Calculated properties

GaP
functional: DFT (LDA)
Poisson's ratio from the Hill-averaged bulk and shear moduli: 0.242
Vickers hardness HV from an empirical formula: 8.428 GPa
longitudinal sound velocity vl (polycrystalline): 6.210 km/s
vt (polycrystal): 3.622 km/s
Debye temperature from elastic constants: 443.2 K
experimental value: Poisson's ratio = 0.31 (single crystal), Knoop hardness = 9.45 GPa (25 g load, varies by ±1550 MPa with indenter orientation), longitudinal speed of sound = 6.32 km/s (298 K), transverse speed of sound = 3.75 km/s, Debye temperature = 456 K (zincblende)